First-principles data

r2SCAN+rVV10 gives CdZn2Se3 (space group Imm2) a shear modulus of elasticity of 23 GPa and an E-modulus of 62 GPa.